Task: estimate the r2SCAN+rVV10 result for cubic YbHg(110) on a monoclinic MgWO4(110) substrate (remark: this method failed a lab check: work of separation).
Answer: work of separation per unit area 1.75 J m⁻²

Task: estimate the r2SCAN+rVV10 result for rhombohedral KLaO2(10-11) on an orthorhombic AlInN2(010) [wurtzite (10-10)] substrate, lattice match 3.
Answer: work of separation per unit area 0.998 J m⁻², shortest distance across the interface 2.12 Å and potential step due to the interface dipole -2.19 eV

Q: What does r2SCAN give for hexagonal InTi3N2 [P6_3/mmc]?
A: The atomic volume is 12.7 Å3/atom.

Task: estimate the r2SCAN+rVV10 result for rhombohedral CsGeI3(11-20) on a cubic Lu2O3(110) substrate.
Answer: work of separation per unit area 0.586 J m⁻², shortest distance across the interface 1.82 Å and potential step due to the interface dipole 1.95 eV

Q: What does r2SCAN+rVV10 give for monoclinic BiSe2(100) on a cubic BaSnO3(100) substrate?
A: The work of separation per unit area is 1.04 J m⁻², the shortest distance across the interface is 2.35 Å and the potential step due to the interface dipole is 0.877 eV.

Task: estimate the r2SCAN+rVV10 result for tetragonal CdSiAs2(110) on a cubic InSb(110) substrate.
Answer: work of separation per unit area 0.661 J m⁻², shortest distance across the interface 2.63 Å and potential step due to the interface dipole 0.367 eV

Task: estimate the r2SCAN+rVV10 with HSE06 band edges result for R-3m Bi4Se3(0001) on I-42m Cu2CdSnTe4(101) (remark: this method failed a lab check: a barrier's change between two metals on one substrate).
Answer: n-type Schottky barrier height 0.368 eV and p-type Schottky barrier height 0.144 eV

Q: What does r2SCAN+rVV10 give for palmierite-type Sr3V2O8(0001) on an orthorhombic AlInN2(010) [wurtzite (10-10)] substrate?
A: The work of separation per unit area is 1.15 J m⁻², the shortest distance across the interface is 2.21 Å and the potential step due to the interface dipole is -3.25 eV.